Computed values

| Formula | Space group | Case | Functional | Remark | Result | observed |
|---|---|---|---|---|---|---|
| YRh2B2C | I4/mmm, #139 | - | PBEsol | - | electronic density of states near the Fermi level (within about 0.2 eV) 0.339 states/eV per atom | - |
| CaPbSn2O6 | Amm2, #38 | - | LDA | - | calculated largest energy gap near the Fermi level 1.426 eV; calculated ε(lowest unoccupied) − ε(highest occupied) 1.426 eV | - |
| Gd2O3 | - | (0001) film, about 12 Å thick, with Se for the outermost O | LAK | - | largest local spin magnetic moment μ_spin 6.731 Bohr magnetons | - |
| Sc5GeS5 | C2/m, #12 | (100)-oriented surface, 11.0 Å film | r²SCAN+D3(BJ)-ATM | - | electronic density of states near the Fermi level (within about 0.2 eV) 0.378 states/eV per atom | - |
| La5Zn3 | P4/mmm, #123 | Ga-for-Zn substitution (GaZn) (site 1 of 2), 1 in 12 | PET-MAD-S 1.6 (machine-learned potential) | - | substitution energy E_sub -0.70 eV | - |
| Mg4VO5 | I4/m, #87 | - | r²SCAN+D3(BJ)-ATM | not the ground state | CBM effective mass 0.37 m_e | - |
| TeSe | P212121, #19 | (010)-oriented surface, 6.6 Å film | HSEsol | - | calculated lowest direct band-gap energy E_dir 0.974 eV | bulk Se0.5Te0.5 (alloy, P3121): optical gap = 0.75 eV (approximate, nominal composition, optical absorption) |
| Y3In4 | R-3, #148 | - | r2SCAN | - | cell length a 14.08 Å; lattice parameter c 6.401 Å | - |
| NbPd7 | I4/mmm | (100) surface, 7.8 Å film | r²SCAN+SOC | - | electron work function 4.81 eV | - |
| Na5HCl4 | I4/mmm, #139 | neutral interstitial F (F(i)), 30-atom cell | N12 | doubtful: differences from other cells or methods may come from unequal k-meshes, smearings or other settings | largest local spin magnetic moment μ_spin 0.133 Bohr magnetons | - |
| PtAu3Pd2Cu6 | I4mm, #107 | - | EAM (force field) | doubtful: it relaxed to a cell whose proportions differ from the given one's by over 8% | isotropic aggregate V_S 1.697 km s⁻¹; Debye temperature (elastic) 237.7 K | - |
| BaIrCu | C2/m, #12 | (100)-oriented surface, 21.2 Å film | r2SCAN | - | electron work function 2.39 eV | - |